crystal  symmetry  case  functional  remark  result
Y7Au2Te2  Imm2  Ag substituting for Au, 1 in 6  r2SCAN+rVV10+SOC  -  near-Fermi-level density of states (DOS, window half-width ≈ 0.4 eV) 0.852 states/eV per atom
Ca3IrIn3Ge2  P31m  As substituting for Ge, 1 in 6  DFT (PBEsol)  -  near-Fermi-level density of states (DOS, window half-width ≈ 0.4 eV) 0.496 states/eV per atom
YB2C2  I4/mcm  Ta substituting for Y, 1 in 8  WC  -  near-Fermi-level density of states (DOS, window half-width ≈ 0.4 eV) 0.168 states/eV per atom
Ga9 Sr1 Zn3  P-1  neutral Sr_i, 26-atom host supercell  SOGGA  doubtful: a label or description may not fit the structure that was computed  near-Fermi-level density of states (DOS, window half-width ≈ 0.4 eV) 0.334 states/eV per atom
Ag3 In4 Sn1  P3m1  neutral In_Sn, 32-atom host supercell  HSE06 hybrid DFT  doubtful  near-Fermi-level density of states (DOS, window half-width ≈ 0.4 eV) 0.310 states/eV per atom
Pd2 Sn1  P-62m  neutral V_Pd (12-fold site), 27-atom host supercell  HSE06 hybrid DFT  -  near-Fermi-level density of states (DOS, window half-width ≈ 0.4 eV) 0.243 states/eV per atom
Au3CuSn4  P-3m1  -  DFT-LDA  -  near-Fermi-level density of states (DOS, window half-width ≈ 0.4 eV) 0.360 states/eV per atom
Pt2 S1 Se7 V2  Pm  Te_Se (site 2 of 7), 1 in every 14 substituted  r2SCAN+D3(BJ)  doubtful: the average over energy may be far from the value at the Fermi level itself, and can even change the other way  near-Fermi-level density of states (DOS, window half-width ≈ 0.4 eV) 0.271 states/eV per atom
Cu2 In1 Rh1  P4/mmm  Co_Rh, 1 in every 8 substituted  r2SCAN meta-GGA  -  near-Fermi-level density of states (DOS, window half-width ≈ 0.4 eV) 0.313 states/eV per atom
Al1 Ca1 Cu1 Zn1  R3m  -  HSEsol  -  near-Fermi-level density of states (DOS, window half-width ≈ 0.4 eV) 0.338 states/eV per atom
Fr1 Pb1 Sb1  C2/m  Te_Sb, 1 in every 12 substituted  HSE06 hybrid DFT  -  near-Fermi-level density of states (DOS, window half-width ≈ 0.4 eV) 0.131 states/eV per atom
Zr4Ti3N7  P-1  Fe substituting for Ti (site 2 of 2), 1 in 6  HSE06 hybrid DFT  -  near-Fermi-level density of states (DOS, window half-width ≈ 0.4 eV) 0.268 states/eV per atom; spin polarisation near the Fermi level -5.59 %; total magnetization of the cell 3.343 Bohr magnetons; highest spin moment of any atom 3.462 Bohr magnetons
Mo10 Ta1  C2/m  -  HSE06 hybrid DFT  -  near-Fermi-level density of states (DOS, window half-width ≈ 0.4 eV) 0.428 states/eV per atom
Se4 Ta2 Te2 W1  P3m1  -  r2SCAN+SOC  doubtful: the cell's symmetry or starting geometry may have kept it from a lower structure  near-Fermi-level density of states (DOS, window half-width ≈ 0.4 eV) 0.492 states/eV per atom
β-Nb2C  P-31m  La substituting for Nb, 16.7% La  LAK  -  near-Fermi-level density of states (DOS, window half-width ≈ 0.4 eV) 0.574 states/eV per atom
Au3 Cu1  Cmmm  -  DFT (PBEsol)  -  near-Fermi-level density of states (DOS, window half-width ≈ 0.4 eV) 0.281 states/eV per atom
γ-TiAl  P4/mmm  -  HISS  -  near-Fermi-level density of states (DOS, window half-width ≈ 0.4 eV) 0.523 states/eV per atom
Ga1 Ni9 Sc2  P4/mmm  Cu_Ni (site 3 of 4), 1 in every 36 substituted  r2SCAN+rVV10  -  near-Fermi-level density of states (DOS, window half-width ≈ 0.4 eV) 0.614 states/eV per atom; spin polarisation near the Fermi level -49.90 %; total magnetization of the cell 7.393 Bohr magnetons; highest spin moment of any atom 0.444 Bohr magnetons
Al2 Co2 Mo3 Pt1  Pm  neutral V_Mo (site 3 of 3), 32-atom host supercell  DFT (PBEsol)  -  near-Fermi-level density of states (DOS, window half-width ≈ 0.4 eV) 0.946 states/eV per atom; spin polarisation near the Fermi level -2.16 %; total magnetization of the cell 1.12 Bohr magnetons; highest spin moment of any atom 0.347 Bohr magnetons
Ga1 Mg2  R32  neutral V_Mg (next to 4 Ga and 8 Mg), 24-atom host supercell  HSE06 hybrid DFT  -  near-Fermi-level density of states (DOS, window half-width ≈ 0.4 eV) 0.330 states/eV per atom
Cu3 Pt4  R3  -  DFT (PBEsol)  -  near-Fermi-level density of states (DOS, window half-width ≈ 0.4 eV) 0.792 states/eV per atom
Ag1 Al3 La12  P4/mmm  Cd_Al (site 2 of 2), 1 in every 6 substituted  DFT-LDA  -  near-Fermi-level density of states (DOS, window half-width ≈ 0.4 eV) 1.337 states/eV per atom
Se4 V5  I4/m  -  OFR2  -  near-Fermi-level density of states (DOS, window half-width ≈ 0.4 eV) 0.686 states/eV per atom
Bi2 Cl1 O4 Yb1  P4/mmm  neutral Cl_i, 32-atom host supercell  DFT (PBEsol)  doubtful: the average over energy may be far from the value at the Fermi level itself, and can even change the other way  near-Fermi-level density of states (DOS, window half-width ≈ 0.4 eV) 0.407 states/eV per atom